the reaction HCOOH* → COOH* + H* on Ru(10-15) precovered with 1.8 acac per nm², 1.69 nm² cell, acac: acetylacetonate
functional: RPBE//rev-vdW-DF2
remark: the clean surface was searched harder than the layer; the saddle is mainly another motion than the bond's breaking; the clean surface's value is doubtful; the clean surface's cell may differ in width
energy of the transition state less that on the clean surface, both relative to the gas: 0.16 eV

the reaction HCOOH* → CHOH* + O* on Rh(211) precovered with 1.7 (MeCp) per nm², 1.78 nm² cell
functional: optB88-vdW//rev-vdW-DF2
remark: the same calculation in rev-vdW-DF2 missed its lab check on clean surfaces' barriers; the layer has a lower arrangement that the search missed; the clean surface's cell may differ in width
energy of the transition state less that on the clean surface, both relative to the gas: -0.11 eV

reaction Ni(Me-amd)2* → Ni(CH3NC(CH3)NCH2)(Me-amd)* + H* on Al/Ni-terminated NiAl(110) precovered with 5.5 C2H5 per nm², 1.64 nm² cell, Me-amd: N,N'-dimethylacetamidinate
functional: optB88-vdW//rev-vdW-DF2
remark: the same calculation in rev-vdW-DF2 missed its lab check on clean surfaces' barriers; the barrier may be far too high, as the path may not begin at the reactant's lowest pose; counts from the reactant's rearranged layer; the top may be too high, as its layer is in a higher form than the reactant's; the search may have missed a lower arrangement of the layer; getting through the layer probably has a higher barrier; it binds differently on the clean surface
energy of the transition state less that on the clean surface, both relative to the gas: 3.15 eV

reaction Ir(hfac)(CO)2* → Ir(CO)2* + hfac* on Ir(111) precovered with 5.0 O per nm², 1.61 nm² cell, hfac: hexafluoroacetylacetonate
functional: rev-vdW-DF2
remark: this method missed its lab check on clean surfaces' barriers; the barrier may be far too high, as the path may not begin at the reactant's lowest pose; DFT didn't follow the whole path; the clean surface's value is doubtful
energy of the transition state less that on the clean surface, both relative to the gas: 1.04 eV

reaction AlCl3* → AlCl2* + Cl* on Al-terminated RuAl(100) precovered with 1.9 PF3 per nm², in-plane cell area 1.07 nm²
functional: RPBE//rev-vdW-DF2
remark: the clean surface's value is doubtful
energy of the transition state less that on the clean surface, both relative to the gas: 0.20 eV

the reaction Mo(CH2CHCH2)Cp(CO)2* → MoCp(CO)2* + CH2CHCH2* on Mo(110) precovered with 4.6 NH per nm², 1.75 nm² cell
functional: rev-vdW-DF2
remark: this method missed its lab check on clean surfaces' barriers; the barrier may be too high, as the path starts above the reactants' lowest state; the saddle has no imaginary mode on a rigid slab; the clean surface's value is doubtful
energy of the transition state less that on the clean surface, both relative to the gas: 0.74 eV

the reaction SiH2I2* → SiHI2* + H* on Si-terminated PtSi(011) (axes b < a < c) precovered with 3.8 CH2CHCH2 per nm², 1.58 nm² cell
functional: rev-vdW-DF2
remark: this method missed its lab check on clean surfaces' barriers; the barrier may be too high, as the path starts above the reactants' lowest state; the layer rearranges into a higher form than its reference, and a lower one may exist; it binds differently on the clean surface
energy of the transition state less that on the clean surface, both relative to the gas: 0.75 eV

reaction Ni(CH2CHCH2)(Cp)* → Ni(CH2CHCH)(Cp)* + H* on Ni/Si-terminated NiSi(111) precovered with 2.6 N(CH3)2 per nm², in-plane cell area 1.16 nm²
functional: rev-vdW-DF2
remark: this method missed its lab check on clean surfaces' barriers; the layer rearranges into a higher form than its reference, and a lower one may exist; the barrier may be too low, as DFT didn't follow the whole path; it binds differently on the clean surface
energy of the transition state less that on the clean surface, both relative to the gas: 0.63 eV

Si2H6(ads) → SiH3SiH2(ads) + H(ads) on MoSi2(112) (tetragonal, Si termination, Br precoverage 6.5 nm⁻²), in-plane cell area 1.24 nm²
functional: RPBE//rev-vdW-DF2
remark: the layer has a lower arrangement that the search missed; the surface itself rearranges; it binds differently on the clean surface
energy of the transition state less that on the clean surface, both relative to the gas: 1.44 eV

Si2H6* dissociation to SiH3SiH2* + H* over Si-precovered, Si-terminated Mo3Si(110) (8.9 adatoms/nm²), in-plane cell area 1.35 nm²
functional: rev-vdW-DF2
remark: this method missed its lab check on clean surfaces' barriers; it binds differently on the clean surface
energy of the transition state less that on the clean surface, both relative to the gas: 1.43 eV

the reaction Sc(acac)3* → Sc(acac)2* + acac* on Al/Sc-terminated Al3Sc(111) precovered with 4.9 CH3 per nm², 2.03 nm² cell, acac: acetylacetonate
functional: r2SCAN+rVV10//rev-vdW-DF2
remark: the same calculation in rev-vdW-DF2 missed its lab check on clean surfaces' barriers; DFT didn't follow the whole path; it binds differently on the clean surface
energy of the transition state less that on the clean surface, both relative to the gas: 1.88 eV